Calculated properties

formula, space group, functional, remark, highest zone-center phonon frequency [cm-1]
AlCu2Ga3O8, R-3m, r2SCAN, without LO-TO splitting, 709
AgCuInGaTe4, I-4, PET-OMAD-S (machine-learned potential), without LO-TO splitting, 196